a shorted capacitor of wurtzite Al0.67Sc0.33N (0001) between Si-ended NiSi2(111) electrodes, 8 cation planes thick, ordered alloy with zigzag chains of the rarer cation, fluorite-type NiSi2 strained to fit the film, abrupt single-domain model, polarized from bottom to top, with one N vacancy in the outermost layer at the top interface, one per 83 Å², neutral cell / r2SCAN+rVV10 (remark: not checked against measurements) / distance from the vacancy to the nearest Si atom after relaxation: 2.54 angstrom / distance from the vacancy to the nearest Sc atom after relaxation: 2.34 angstrom / distance from the vacancy to the nearest N atom after relaxation: 2.91 angstrom / distance from the vacancy to the nearest Al atom after relaxation: 2.09 angstrom